1. interstitial H in a stack of monoclinic HfO2(010) between TiN(001) electrodes with 7.5 more O per nm², 2.1 Å from the electrode's outer plane at interface 1, 9.4×10¹³ per cm²: LAK (remark: one site in one model; only its sign was checked against measurements) shift of the electron barrier (positive if the effective work function rises) -0.01 eV